{"compound": "MnFeAl4", "space_group": "P4/mmm, #123", "system": "nonmagnetic calculation", "method": "r2SCAN", "formation energy per atom [eV atom⁻¹]": -0.15}